Computed values

crystal & symmetry & case & functional & remark & net moment [μB per atom] \\
\hline
(010)-oriented Ru2Ag3LiO6 surface & #12 & 4.4 Å film & DFT-LDA & - & 0.0 \\
VTiO4 & #12 & - & MVS & - & 0.2 \\
(100)-oriented Cu8Fe surface & #139 & 7.6 Å film & HSE06 hybrid DFT & not the ground state & 0.4 \\
GaNi2AgF8 & #65 & - & DFT (PBEsol) & - & 0.3 \\
(10-10)-oriented Cd3Gd surface & #194 & 11.4 Å film & HSE06 hybrid DFT & - & 1.9 \\
(10-10)-oriented Pt5Fe surface & #189 & 8.2 Å film & r2SCAN meta-GGA & - & 0.9 \\
VTe2 & R3m & sheet, 3 layers & rev-vdW-DF2 & - & 0.3 \\
(11-20)-oriented GaMnInF6 surface & #149 & 5.4 Å film & HSE06 hybrid DFT & - & 0.6 \\
Al4CuCoRu2 & - & (110)-oriented film, about 8 Å thick & HSE06 hybrid DFT & - & 0.1 \\
(101)-oriented RhMn4Ta5 surface & #123 & 11.8 Å film & vdW-DF-cx & - & 0.3 \\
(100)-oriented Ni2Ir5Fe2 surface & #12 & 10.5 Å film & DFT (PBEsol) & not the ground state & 0.7 \\
NpYH4 & #123 & - & DFT (PBEsol) & - & 0.7 \\